Simulation summary

amorphous InGaZnO4 (cooled at 270 K/ps), Ga atom (with a share of the trapped electrons; neighbours O at 1.86, 1.95 and 1.98 Å; nearest metal Ga at 2.45 Å; 1.48 Å from the defect) at an O vacancy (charge 0; the missing O was bonded to 1 In and 2 Ga; nearest metals Ga at 1.4 Å, Ga at 1.5 Å, In at 2.3 Å, In at 3.3 Å and In at 3.7 Å) by DFT (r2SCAN) (remark: a learned potential made the glass; includes a lasting rearrangement of the glass) → change in atomic-sphere s occupancy Δns (same atom, with the defect minus without) 0.11